{"compound": "loss of the CF₃C(O)CC(CF₃)O ligand from adsorbed Cu(CF₃C(O)CC(CF₃)O), leaving Cu* and CF₃C(O)CC(CF₃)O* on Al/Cu-terminated θ-CuAl₂(101)", "method": "harmonic transition-state theory on r²SCAN+rVV10//rev-vdW-DF2", "remark": "the same calculation in rev-vdW-DF2 missed its lab check on barriers; an earlier saddle may be higher", "decadic logarithm of the forward rate coefficient in s⁻¹ at 200 °C": 6.4, "decadic logarithm of the forward rate coefficient in s⁻¹ at 300 °C": 7.4, "decadic logarithm of the forward rate coefficient in s⁻¹ at 400 °C": 8.2, "log10(k_rev/s⁻¹) at 300 °C, per site at unit coverages": 5.8}
{"compound": "reaction Ni(dmap)2* → Ni(CH3N(CH3)CH2C(CH3)O)(dmap)* + H* on Ni/Si-terminated NiSi(111) precovered with 2.6 Si per nm²", "system": "1.54 nm² cell, dmap: 1-dimethylamino-2-propoxide", "method": "r²SCAN+rVV10//rev-vdW-DF2", "remark": "the same calculation in rev-vdW-DF2 missed its lab check on clean surfaces' barriers; the barrier may be too high, as the path starts above the reactants' lowest state; the clean surface was searched harder than the layer; it binds differently on the clean surface", "ΔEa,app (covered − clean), with gas-phase reference states [eV]": 2.19}
{"compound": "aqueous reaction H2O2 + H16GeOSi9 (SMILES [OH][Ge]12[SiH2][SiH]3[SiH2][SiH]([SiH2][SiH]([SiH2]3)[SiH2]1)[SiH2]2) → H2O + H16GeO2Si9 (SMILES [OH][Ge]12[O][SiH2][SiH]3[SiH2][SiH]([SiH2][SiH]([SiH2]3)[SiH2]1)[SiH2]2)", "system": "purely implicit solvation in pure water, undissociated molecules at 1 M", "method": "LC-ωPBE-D3(BJ)/SMD//B3LYP-D4", "remark": "checked against only a few measurements", "ΔG at 25 °C [kJ/mol]": -414.2}
{"compound": "anatase TiO2 with 1 B for Ti and 1 Ta for Ti in 16 formula units", "system": "lowest arrangement found, stress-free, space group P1, the ideal anatase cell's axes a ≤ b, single domain at 0 K and fixed strain", "method": "r²SCAN+rVV10 with PBEsol's Born charges and ε∞", "remark": "this method missed its lab check; the cell is polar, so this may be a frozen ferroelectric's response", "mean static relative permittivity": 42.6, "static dielectric tensor component εaa": 51.0, "static permittivity εb": 51.7, "εc(0)": 25.0}
{"compound": "surface dissociation step SiF₂N(CH₃)₂* + * → SiFN(CH₃)₂* + F* on Si/Ti-terminated Ti₅Si₃(0001)", "method": "rev-vdW-DF2", "remark": "the program warned about an electronic state; the barrier may be too low, as DFT didn't follow the whole path", "breaking Si-F bond distance at the TS [Å]": 2.57, "absolute value of the transition-state imaginary frequency, frozen slab [cm-1]": 46, "q_Bader(ads) at the TS [e]": -1.11, "zero-point energy contribution to the forward activation barrier [eV]": -0.03}
{"compound": "In-Ga-Zn oxide (amorphous, 2:1:3 metal atomic ratio)", "system": "H atom (of a hydroxyl; nearest O at 0.973 and 1.88 Å; its O has Zn at 1.93 Å (which has 5 O), In at 2.10 Å (6 O)) at interstitial H (charge +1; as a hydroxyl; nearest metals Zn at 2.6 Å, Ga at 2.8 Å, In at 2.8 Å, In at 2.8 Å and Ga at 2.9 Å)", "method": "r2SCAN", "remark": "such values missed their lab check, which had only other elements; a learned potential made the glass; includes a lasting rearrangement of the glass", "²H C_Q [MHz]": 0.261, "quadrupolar asymmetry parameter ηQ": 0.06}
{"compound": "gas-phase abstraction from IrCl(CO)₃ by SiCl₃ to form Ir(CO)₃ and SiCl₄", "method": "PBE0-D3(BJ)//ωB97X-D3(BJ)", "remark": "the same calculation in ωB97M-V missed its lab check on transition metals' reaction enthalpies; strong spin-orbit coupling is left out", "H(products) − H(reactants) at 298 K [kJ/mol]": -66.7}
{"compound": "quartz (SiO₂)", "space_group": "P3₂21, No. 154", "system": "substitutional Re on the Si site (Re_Si), charge +2, spin 1/2, about C2 symmetry, nucleus: O with 1 Si at 1.73 Å and 1 Re at 1.77 Å, 1.77 Å from the atom with the most spin, mean of 2 alike", "method": "HSE06", "site-projected net spin of p character (PAW sphere) [electrons]": 0.069}
{"compound": "ferroelectric LiNbO₃", "system": "substitutional Ir on the Nb site (Ir_Nb)", "method": "DD-RSH-CAM", "remark": "a charge may not be stable", "emission FWHM at 300 K for hole capture in charge state -1 [eV]": 0.69}
{"compound": "monoclinic WO₃ with 3.7 S-for-O substitutions per nm² on its originally clean (001) facet", "system": "1.08 nm² slab cell", "method": "RPBE//r²SCAN+rVV10", "ΔV_vac relative to the unmodified surface, referenced to the bulk-like potential in the slab interior [eV]": -0.67}
{"compound": "gaseous Re(NMe2)", "system": "name: (dimethylamido)rhenium", "method": "G0W0@ωB97X-D3(BJ)//ωB97X-D3(BJ)", "remark": "not checked against measurements", "binding energy of occupied level 7 counted down from the HOMO, degenerate levels counted once [eV]": 12.2, "binding energy of occupied level 8 counted down from the HOMO, degenerate levels counted once [eV]": 12.5, "binding energy of occupied level 9 counted down from the HOMO, degenerate levels counted once [eV]": 13.4, "binding energy of occupied level 10 counted down from the HOMO, degenerate levels counted once [eV]": 14.1, "binding energy of occupied level 11 counted down from the HOMO, degenerate levels counted once [eV]": 15.4, "binding energy of occupied level 12 counted down from the HOMO, degenerate levels counted once [eV]": 15.7}
{"compound": "the product complex of the gas-phase protolysis WH(O)F3 + H2 → WH2(O)F2 + HF", "system": "singlet", "method": "ωB97X-D3(BJ)", "entropy change from the isolated reactants at 298 K and 1 bar [J/(mol K)]": -89.9, "net Hirshfeld charge on the first reactant moiety [e]": -0.17}
{"compound": "C", "space_group": "Fd3̄m, No. 227", "system": "H interstitial at the perfect 60° dislocation, Burgers vector 1/2⟨110⟩, line along ⟨110⟩, glide plane (111), core structure: glide set, with a 5/7 ring and its core atoms paired along the line, one defect per 10.1 Å of line", "method": "r2SCAN", "remark": "this method missed its lab check in Si", "defect–dislocation binding energy for q = 0, positive for attraction [eV]": 4.09, "defect–dislocation binding energy for q = +1, positive for attraction [eV]": 3.30, "defect–dislocation binding energy for q = -1, positive for attraction [eV]": 5.01}
{"compound": "Si,Ce-codoped polar orthorhombic ZrO₂ (Pca2₁) with 3.12% Si and 3.12% Ce on the cation sites", "system": "σ = 0, Zr₃₀SiCeO₆₄ SQS (one configuration), homogeneous P reversal through Pbcm, O anions traversing the metal planes", "method": "r2SCAN", "remark": "not checked against measurements", "polarization switching barrier [meV per formula unit]": 148.6, "ΔE between final and initial polarization states, E_final − E_initial, with dopants kept on their original sites [meV per formula unit]": -0.1, "c-axis spontaneous polarization, half the polarization change on switching [μC/cm²]": 75.4}
{"compound": "sublimation Co2(C8H17N2)4(s) → Co2(C8H17N2)4(g) (C8H17N2 has SMILES CC[N-]C(C)=NC(C)(C)C)", "system": "molecular crystal, sp. gr. P21/c, Z(primitive) = 4", "method": "r²SCAN+rVV10//rev-vdW-DF2", "remark": "the same calculation in rev-vdW-DF2 missed its lab check on differences between like compounds", "electronic sublimation energy (no vibrational corrections) [kJ/mol]": 196.5, "ΔH_sub(298 K) estimated as ΔE_static − 2RT [kJ/mol]": 191.5}
{"compound": "monoclinic HfO₂", "system": "Ba-S pair (Ba_Hf–S_O), lowest-energy configuration for each charge state", "method": "r2SCAN", "remark": "its two charges lie on unlike sites or axes; not checked against measurements", "E(2+/0) - E_VBM [eV]": 1.52, "linear pressure coefficient of ε(+2/0) − E_VBM [meV/GPa]": -1, "pressure coefficient of the (+2/0) transition level relative to the conduction band, as depth below the CBM [meV/GPa]": 6}